| formula | space group | functional | remark | electron effective mass m* [mₑ] |
|---|---|---|---|---|
| monoclinic K$_{4}$TlInCl$_{6}$ | C2/m, no. 12 | r²SCAN+SOC | doubtful | 0.82 |